intermetallic LaGaAl (space group Amm2) by r2SCAN meta-GGA -> E_form -0.70 eV per atom
bixbyite In2O3 (space group Ia-3), +1.2% biaxial strain in the (001) plane by DFT (PBEsol) (remark: doubtful) -> direction-averaged optical dielectric constant 4.982, polarization-averaged long-wavelength refractive index 2.232 [lab value: unstrained In2O3 (Ia-3): electronic permittivity = 4.08 (single crystal), refractive index = 2.043 (single crystal, at 800 nm)]
potassium gold arsenide K2AuAs (space group Cmcm) by r2SCAN meta-GGA -> ρ_calc 4.930 g/cm³, average nearest-neighbour interatomic distance 2.933 Å, lattice parameter along the a axis 9.945 Å, lattice parameter b 7.585 Å, unit-cell parameter c 6.253 Å, average distance from the K site to its 15 nearest neighbors 3.710 Å
Ti2RuPdGa2 (space group P-6m2), at 12 GPa by HSEsol -> computed band gap Eg 0.00 eV
cadmium mercury selenide Cd3Hg2Se5 (space group I-4m2) by MS1 (remark: doubtful: the gap is so narrow that the bands may be crossed or inverted) -> computed smallest valence-to-conduction band gap at the same k-point 0.104 eV
intermetallic Zr4RuCu (space group P4/mmm) by DFT (PBEsol) -> density of states within about 0.2 eV of the Fermi energy 0.721 states/eV per atom, VRH shear modulus G 56.92 GPa, Young's modulus E in the Hill approximation 149.3 GPa, C11 232.8 GPa, C12 83.11 GPa, C13 96.77 GPa
MgThI4Br2 (space group C2/m) by r2SCAN+rVV10 (remark: doubtful) -> effective mass of electrons 1.31 m0
Pb2SnS2Te (space group P-3m1), at 2 GPa by HSE06 hybrid DFT -> computed smallest valence-to-conduction band gap at the same k-point 0.448 eV
Ba2YAsO6 (space group Fm-3m) by SOGGA -> VRH shear modulus G 90.03 GPa, Young's modulus E in the Hill approximation 226.0 GPa, C11 290.4 GPa, C12 85.66 GPa, C44 82.63 GPa
Cu2ZnZrSe4 (space group I-42m), +1.5% shear strain between [001] and [100] by HSE06 hybrid DFT -> computed band gap Eg 1.79 eV
intermetallic TiPtPd2 (space group Cmcm), on the lattice of TiPtNi2 by HSE06 hybrid DFT -> density of states within about 0.2 eV of the Fermi energy 0.221 states/eV per atom
aluminum germanide Al5Ge3 (space group P1) by HSE06 hybrid DFT (remark: doubtful: it relaxed to a cell whose proportions differ from the given one's by over 8%) -> cell volume per atom 20.8 Å3/atom
zirconium titanium arsenide ZrTiAs2 (space group R-3m) by PET-OMat-S (machine-learned potential) -> VRH shear modulus G 48.01 GPa, Young's modulus E in the Hill approximation 126.5 GPa, C11 179.0 GPa, C12 70.89 GPa, C13 98.78 GPa, C33 146.8 GPa
intermetallic Ca2AuGa3 (space group Cm) by r2SCAN meta-GGA -> density of states within about 0.2 eV of the Fermi energy 0.394 states/eV per atom, free-carrier plasma energy averaged over all directions 4.015 eV, ρ × λ (directional average) 19.43 10⁻¹⁶ Ω m²
intermetallic PtIr2Cu3 (space group P-6m2), +1.5% biaxial strain in the (0001) plane by HSE06 hybrid DFT (remark: without LO-TO splitting) -> highest-frequency Γ mode without LO–TO splitting 227 1/cm
silver gold sulfide Ag3AuS2 (space group R-3m) by LDA (VWN) -> computed smallest valence-to-conduction band gap at the same k-point 1.491 eV
SrYAuSe3 (space group Cmcm) by PET-OMAD-S (machine-learned potential) -> VRH shear modulus G 17.65 GPa, Young's modulus E in the Hill approximation 47.38 GPa, highest zone-center phonon frequency of the computed cell 187.5 1/cm, isotropic Poisson ratio (VRH) 0.342, speed of sound (longitudinal, polycrystalline) 3.261 km s⁻¹, polycrystalline transverse sound velocity 1.598 km s⁻¹
titanium gallium silicide TiGaSi (space group Cmcm), -2.4% biaxial strain in the (001) plane by DFT (PBEsol) -> density of states within about 0.2 eV of the Fermi energy 0.490 states/eV per atom, strain energy per atom 13.18 meV per atom, mean in-plane normal stress in the tension-positive convention -6.431 GPa
In2BN2P (space group Imm2) by r2SCAN meta-GGA -> ρ_calc 5.812 g/cm³, average nearest-neighbour interatomic distance 1.853 Å, lattice parameter along the a axis 3.430 Å, lattice parameter b 9.707 Å, unit-cell parameter c 5.139 Å, average distance from the In site to its 3 nearest neighbors 2.192 Å
titanium nickel copper silicide TiNiCuSi2 (space group I-4m2) by HSE06 hybrid DFT -> bulk elastic modulus 168 GPa
Ti2InN (space group R-3m), on the lattice of Hf2InN by DFT (PBEsol) (remark: without LO-TO splitting) -> highest-frequency Γ mode without LO–TO splitting 536 1/cm
Ta4Zr (space group P-1) by r2SCAN meta-GGA -> lattice parameter along the a axis 3.329 Å, lattice parameter b 5.589 Å, unit-cell parameter c 5.598 Å, ρ_calc 14.26 g/cm³, average nearest-neighbour interatomic distance 2.871 Å, average nearest-neighbor distance around Zr (CN = 8) 3.004 Å
hexagonal WSi2 by r2SCAN meta-GGA -> ρ_calc 9.960 g/cm³, average nearest-neighbour interatomic distance 2.563 Å, lattice parameter along the a axis 4.580 Å, unit-cell parameter c 6.610 Å, average distance from the W site to its 10 nearest neighbors 2.617 Å [lab value: density = 10.12 g/cm³ (CrSi2 type (C40), X-ray density), a = 4.614, c = 6.414 Å (CrSi2 type, hexagonal, 300 K)]
intermetallic FeRuGa6 (space group Pmn21) by HSE06 hybrid DFT -> average nearest-neighbor distance around Ru (CN = 9) 2.528 Å